First-principles data

Q: What does GGA-PBE give for Li<sub>2</sub>NbO<sub>6</sub>Ta (R-3) ((0001) plane strained biaxially by -1%)?
A: The conduction-band effective mass is 0.61 m_0.

Q: What does revPBE give for LuO<sub>3</sub>Y (P3m1)?
A: The conduction-band effective mass is 0.48 m_0.

Task: estimate the revPBE result for Hf<sub>3</sub>O<sub>8</sub>Ti (P-43m).
Answer: conduction-band effective mass 2.24 m_0

Q: What does r²SCAN give for Y2WO6 (Cmce) (on the lattice of Bi2WO6) (remark: doubtful)?
A: The conduction-band effective mass is 0.45 m_0.

Task: estimate the r²SCAN result for Ge<sub>2</sub>N<sub>4</sub>Si (Cc) (+3.38% shear, axes [010] and [001]).
Answer: conduction-band effective mass 0.30 m_0

Task: estimate the r2SCAN+rVV10 result for Al<sub>3</sub>Ga<sub>5</sub>Se<sub>8</sub> (P3m1) ((0001) plane strained biaxially by -2%).
Answer: conduction-band effective mass 0.60 m_0

Task: estimate the LDA result for As<sub>2</sub>Cu<sub>3</sub>K<sub>3</sub> (R-3m) (+3% (0001) biaxial strain, out-of-plane dimension fixed).
Answer: conduction-band effective mass 0.39 m_0

Task: estimate the rVV10 result for GeHfO<sub>8</sub>Ti<sub>2</sub> (Pmm2) ((001) plane strained biaxially by -2%).
Answer: conduction-band effective mass 0.57 m_0

Q: What does revPBE give for rhombohedral In₂GaAlO₆ (R3, rhombohedral) (+1% uniaxial strain parallel to [0001])?
A: The conduction-band effective mass is 0.24 m_0.

Task: estimate the LAK result for Ti3SiO8 (P2/m) (remark: doubtful).
Answer: conduction-band effective mass 1.05 m_0

Q: What does GGA-PBEsol give for Ge<sub>2</sub>HfO<sub>8</sub>Zr (I-4) ((001) plane strained biaxially by -3%) (remark: doubtful)?
A: The conduction-band effective mass is 0.81 m_0.

Q: What does rev-vdW-DF2 give for CdI2-type HfSe<sub>2</sub> (+3% (0001) biaxial strain, out-of-plane dimension fixed)?
A: The conduction-band effective mass is 0.56 m_0.